Computed values

Y4TeS3 (space group Cmmm, No. 65) was studied in DFT-LDA, where its near-Fermi-level density of states (DOS, window half-width ≈ 0.4 eV) equals 0.393 states/eV per atom.

Within r²SCAN, a neutral Ba vacancy defect in BiSn4Au3Ba2 (space group P-4m2, No. 115) (periodic cell with 30 atoms) is found to have a near-Fermi-level density of states (DOS, window half-width ≈ 0.4 eV) of 0.381 states/eV per atom.

A neutral Cl vacancy defect in GdH2O2Cl (space group P2_1/m, No. 11) (periodic cell with 24 atoms) was studied in DD-r2SCANH, where its calculated maximum bandgap in the neighbourhood of the Fermi energy equals 4.819 eV, its calculated highest occupied to lowest unoccupied eigenvalue gap equals 1.775 eV, its total magnetic moment per cell equals 29 μ_B and its largest on-site spin moment equals 7.023 μ_B.

Within r2SCAN+SOC, Au5Zn2 (space group C2/c) (remark: doubtful: it includes the strain energy of another functional's geometry) is found to have a formation energy from the elements of -0.15 eV/atom.

The (010) surface of Al6PAs5 (space group Cm, No. 8) (film thickness 18.0 Å) was studied in GGA-PBEsol, where its average nearest-neighbor distance ⟨dNN⟩ equals 2.417 Å, its slab thickness between the outermost nuclei equals 16.47 Å and its separation of the closest pair of atoms equals 2.354 Å.

The (010) surface of Ti2NbVO8 (space group Imm2) (9.8 Å film) was studied in GGA-PBEsol, where its near-Fermi-level density of states (DOS, window half-width ≈ 0.2 eV) equals 0.386 states/eV per atom, its spin polarisation of the electronic states near the Fermi level equals 91.66 % and its largest on-site spin moment equals 1.188 μ_B.

Within r2SCAN+SOC, the (10-10) surface of Mn2Ge (space group P6_3/mmc, No. 194) (film thickness 3.6 Å) is found to have a near-Fermi-level density of states (DOS, window half-width ≈ 0.2 eV) of 0.707 states/eV per atom, a largest on-site spin moment of 3.838 μ_B and a maximum absolute local orbital moment of 0.004 μ_B.

Within GGA-PBEsol, Sn substituting for Zr in Zr2La2O7 (space group Fd-3m, No. 227) (1 of 8 replaced) is found to have an energy of substitution of 5.16 eV.

The (101) surface of GaV5Ge2 (space group I4/mcm, No. 140) (film thickness 10.6 Å) was studied in SOGGA (remark: doubtful: it includes the strain energy of another functional's geometry), where its γ_surf equals 2.39 J m-2.

SnCdPb2S4 (space group Pmm2, No. 25) was studied in HISS+SOC, where its calculated highest occupied to lowest unoccupied eigenvalue gap equals 0.165 eV.

A neutral F interstitial in Na3BS3 (space group C2/c) (28-atom cell) was studied in HSEsol (remark: doubtful: the moment doesn't fit the electron count, so bands are partly filled on this k-mesh), where its calculated maximum bandgap in the neighbourhood of the Fermi energy equals 3.074 eV, its calculated highest occupied to lowest unoccupied eigenvalue gap equals 0.000 eV, its total magnetic moment per cell equals 0.524 μ_B and its largest on-site spin moment equals 0.175 μ_B.

Within GGA-PBEsol, IrRh2Al4 (space group Cmmm) is found to have a mean atomic volume of 14.6 A^3/atom.